rVV10 run on C₁₆H₁₀HgN₄S₄ (C2), (001)-plane biaxial strain: -0.8% (remark: doubtful) finished: conduction-band effective mass = 0.57 m_0